Computed values

r2SCAN+rVV10 run on (113̄)-oriented monoclinic Zr₄HfO surface [C2/c] finished: γ_surf = 2.21 J m-2
r²SCAN run on (010)-oriented orthorhombic CoW₃B₃ surface [Cmcm], NM calculation finished: γ_surf = 3.54 J m-2
r2SCAN+rVV10 run on (113̄)-oriented monoclinic PdNa₂Br₆ surface [P2₁/c] finished: γ_surf = 0.25 J m-2
r2SCAN+rVV10 run on (101̄0)-oriented rhombohedral SrRb₄I₆ surface [R3̄c] finished: γ_surf = 0.23 J m-2
r2SCAN+rVV10 run on (001)-oriented orthorhombic Pd₂Se₃ surface [Pmmn] finished: γ_surf = 0.14 J m-2
r²SCAN run on (202̄1)-oriented trigonal Al₂SrSi₂ surface [P3̄m1] finished: γ_surf = 0.80 J m-2
r²SCAN run on (001)-oriented tetragonal Mn₂ThGe₂ surface [I4/mmm] finished: γ_surf = 1.47 J m-2
r2SCAN+U run on (101̄)-oriented monoclinic V₃ZrO₉ surface [Cc] finished: γ_surf = 0.63 J m-2
r²SCAN run on orthorhombic BaZnO₂ (barium zincate) [Cmcm], (131)-oriented surface finished: γ_surf = 0.79 J m-2
r²SCAN run on (111)-oriented MgCu4Sn-type Ni₄MgY surface finished: γ_surf = 1.84 J m-2
r2SCAN+rVV10 run on (111)-oriented tetragonal BiAu₂Ca₂ surface [P4/mbm] finished: γ_surf = 0.84 J m-2
r²SCAN run on (102)-oriented tetragonal CuZr₄Si surface [P4/mcc] finished: γ_surf = 1.98 J m-2
r²SCAN run on (010)-oriented monoclinic GaNi₄Ge₃ surface [Cm], NM calculation finished: γ_surf = 1.41 J m-2
r2SCAN+rVV10 run on boron subarsenide (B₆As), (011̄2)-oriented surface finished: γ_surf = 2.59 J m-2
r²SCAN run on (110)-oriented orthorhombic Al₃Ru₂Ni surface [Cmmm], NM calculation finished: γ_surf = 2.67 J m-2
r²SCAN run on (100)-oriented cubic Sc₂MgO₄ surface [Fd3̄m] (remark: may be polar) finished: γ_surf = 1.98 J m-2
r2SCAN+rVV10 run on (001)-oriented triclinic CrIn₃₂Hg₇Se₂₄ surface [P1] finished: γ_surf = 0.41 J m-2
r²SCAN run on (107)-oriented tetragonal Mo₄Ta₃Ti₂ surface [I4/mmm] finished: γ_surf = 2.61 J m-2
r2SCAN+rVV10 run on (001)-oriented orthorhombic NiLa₂Sb surface [Pnma] finished: γ_surf = 1.01 J m-2
r²SCAN run on (112)-oriented higher manganese silicide Mn₄Si₇ surface finished: γ_surf = 1.89 J m-2
r2SCAN+rVV10 run on (001)-oriented tetragonal Ga₃Rb surface [I4̄m2] (remark: may be polar) finished: γ_surf = 0.81 J m-2
DFT-LDA run on (104)-oriented tetragonal Rh₂CaGe₂ surface [I4/mmm] finished: γ_surf = 1.42 J m-2
r²SCAN run on (101̄4)-oriented rhombohedral SrHfB₂O₆ surface [R3̄] finished: γ_surf = 0.89 J m-2
r²SCAN run on (101)-oriented tetragonal NiCoSi₄ surface [P4/mmm], NM calculation finished: γ_surf = 1.48 J m-2
r2SCAN+rVV10 run on (001)-oriented monoclinic Ga₂AuCuTe₂Se₂ surface [C2] finished: γ_surf = 0.64 J m-2
r²SCAN run on (100)-oriented cubic NiTmSb surface [F4̄3m], NM calculation finished: γ_surf = 1.41 J m-2
r2SCAN+rVV10 run on (001)-oriented monoclinic Ge₂Sb₂Se₅ surface [P2₁/m] finished: γ_surf = 0.15 J m-2
r2SCAN+rVV10 run on LaAuSb2 [P4/nmm], (101) surface finished: γ_surf = 0.89 J m-2
r²SCAN run on (001)-oriented monoclinic RhSrSi₂ surface [P2₁/m] finished: γ_surf = 1.01 J m-2
r²SCAN run on (010)-oriented orthorhombic SnTi₂CaO₆ surface [Pmn2₁] finished: γ_surf = 0.80 J m-2
r²SCAN run on K2W2O7 [P21/c], (010) surface finished: γ_surf = 0.21 J m-2
r²SCAN run on (211)-oriented tetragonal Sn₁₆Be₁₅MnP₃₂ surface [P4̄] (remark: may be polar) finished: γ_surf = 1.03 J m-2